DFT results

CScSeY [P6₃mc] was studied in OFR2, where its volume equals 18.0 Å³ per atom.
Within PBEsol, the strontium zinc yttrium telluride SrZn₂YTe₄ [P2/m] is found to have a volume of 28.2 Å³ per atom.